Computed values

formula; symmetry; system; method; remark; result
monoclinic C3H5N9O4; P21/m, monoclinic; -; r²SCAN+rVV10; -; "mean Bader charge (C) 1.63 e; mean Bader charge (H) 0.58 e; mean Bader charge (O) -0.70 e; mean Bader charge (N) -0.55 e"
hexagonal Zr-Ta-Ru compound Zr2Ta3Ru; P63/mmc, hexagonal; -; DFT-r2SCAN; -; formation energy -0.27 eV/atom
rhombohedral La6IO12; R-3, rhombohedral; -; DFT-r2SCAN; -; "quadrupole coupling size (I) 20.1 MHz; highest NQR line (I) 6.04 MHz"
rhombohedral Li3Cr3GeO8; R-3m, rhombohedral; -; r²SCAN+U; -; "field gradient Vzz (Li) -0.046 ×10²¹ V/m²; field gradient's asymmetry (Li) 0.70; quadrupole coupling size (Li) 0.045 MHz; highest NQR line (Li) 0.024 MHz; field gradient Vzz (Cr) 1.46 ×10²¹ V/m²; field gradient's asymmetry (Cr) 0.49"
orthorhombic cesium lithium bismuth arsenide (Cs2Li4BiAs); Pmm2, orthorhombic; -; r²SCAN+rVV10; -; volume 29.6 Å³/atom
rhombohedral Sr-Ca-Pd-Pt compound SrCa2Pd2Pt7; R-3m, rhombohedral; -; DFT-r2SCAN; -; "interband ε2 (0.5 eV) 67; interband ε2 (0.75 eV) 44; interband ε2 (1 eV) 54; interband ε2 (1.25 eV) 35; interband ε2 (1.5 eV) 33; interband ε2 (2 eV) 24"
triclinic Ca4Ti3SnSi4O20; P-1, triclinic; 119Sn Mössbauer resonance; DFT-r2SCAN; -; "isomer shift against CaSnO3 or SnO2 (Sn) -0.03 mm/s; quadrupole splitting (Sn) 1.17 mm/s; field gradient Vzz (Sn) -14.1 ×10²¹ V/m²; field gradient's asymmetry (Sn) 0.10"
Ti2AsTe2; R-3m; -; r²SCAN+rVV10; -; "reflectance (450 nm) 48 %; reflectance (550 nm) 43 %; reflectance (633 nm) 44 %; reflectance (650 nm) 44 %"
orthorhombic Na-Au-Sn compound Na4AuSn; Fmmm, orthorhombic; -; DFT-r2SCAN; -; resistivity times mean free path along worst axis 42.0 ×10⁻¹⁶ Ω m²
tetragonal magnesium nickel rhodium nitride (MgNiRh2N); P4/mmm, tetragonal; -; DFT-r2SCAN; -; "width of hyperbolic range 0.00 eV; mean interband ε2 from 800 to 2500 nm 42"
tetragonal BiMgO2F; P4mm, tetragonal; -; DFT-r2SCAN; -; "electron density of states mass 0.39 m_e; effective density of conduction states at 300 K 6.1e+18 per cm³; distance to the next conduction band 4.50 eV; hole mass 1.8 m_e; hole density of states mass 5.5 m_e; effective density of valence states at 300 K 3.2e+20 per cm³"
cubic Zr-Cr-Ni compound ZrCrNi4; F-43m, cubic; -; DFT-r2SCAN; metallic, and in good metals electrons carry most of the heat; "bulk over shear modulus 1.95; longitudinal sound speed 6.11 km/s; transverse sound speed 3.37 km/s; mean sound speed 3.76 km/s; Debye temperature 478 K; minimum lattice thermal conductivity 1.3 W/(m K)"
Y8ZnSe4S3; R-3m; -; DFT-r2SCAN; -; resistivity times mean free path along worst axis 29.9 ×10⁻¹⁶ Ω m²
Yb2CoFeO6; C2/m; -; r²SCAN+U; -; volume 10.6 Å³/atom
orthorhombic Cs5SiAs3; Pnma, orthorhombic; -; r²SCAN+rVV10; -; "electron mass (along b) 1.1 m_e; electron mass (along a) 1.3 m_e; electron mass (along c) 5.5 m_e"
rhombohedral zinc indium arsenide (Zn4InAs3); R-3m, rhombohedral; -; DFT-r2SCAN; -; "interband ε2 (3 eV) 29; interband ε2 (5 eV) 9.8"
orthorhombic RbAu2SbSe4; I222, orthorhombic; -; r²SCAN+rVV10 shifted to the HSE06 gap; -; "refractive index at 589 nm (along a) 3.46; refractive index at 589 nm (along b) 3.02; refractive index at 589 nm (along c) 2.97"
orthorhombic palladium rhodium silicide (Pd2RhSi); Fmmm, orthorhombic; -; DFT-r2SCAN; -; formation energy -0.49 eV/atom
triclinic C13H16AuCl3N2; P-1, triclinic; -; r²SCAN+rVV10; -; "electrons per atom (filled shells, C 2p) 2.9; band centre from the valence band top (filled shells, C 2p) -4.78 eV; electrons per atom (filled shells, Cl 3p) 5.3; band centre from the valence band top (filled shells, Cl 3p) -2.65 eV"
rhombohedral NaCoAsO4; R-3, rhombohedral; -; DFT-HSE06; -; calculated band gap 3.64 eV
orthorhombic La-In-Bi compound LaIn6Bi; Cmmm, orthorhombic; -; DFT-r2SCAN; -; "mean Bader charge (La) 1.29 e; mean Bader charge (In) -0.13 e; mean Bader charge (Bi) -0.48 e"
cubic Ba-Sr-Ag compound BaSrAg2; Fm-3m, cubic; -; DFT-r2SCAN; -; "plasma frequency 4.31 eV; rms Fermi velocity 5.35 ×10⁵ m/s; resistivity times mean free path 14.6 ×10⁻¹⁶ Ω m²"
orthorhombic manganese iron boride (MnFeB); Cmcm, orthorhombic; -; DFT-r2SCAN; -; "reflectance (450 nm) 51 %; reflectance (550 nm) 57 %; reflectance (633 nm) 58 %; reflectance (650 nm) 58 %"
monoclinic lanthanum molybdenum nitride (LaMoN3); Pm, monoclinic; -; DFT-r2SCAN; -; "mean Bader basin volume (La) 18.4 Å³; mean Bader basin volume (Mo) 10.0 Å³; mean Bader basin volume (N) 13.0 Å³"